Calculated properties

Formula; Symmetry; Method; Result
HfSSe; P3m1, #156; DFT-LDA; compression modulus 40 GPa
MnNi2Zn; Pmmm; GGA-PBE; "length of lattice vector a 2.789 angstrom; b-axis lattice constant 3.186 angstrom; c lattice constant 5.488 angstrom; volumetric mass density 8.092 g/cm^3; mean nearest-neighbor separation 2.520 angstrom"
ordered Hf0.75Ti0.25O2; P-43m, #215; GGA-PBE; formation energy -3.4 eV per atom
ZrVTa2Ti2C6; P3m1, #156; GGA-PBE; calculated VBM–CBM gap 0.0 eV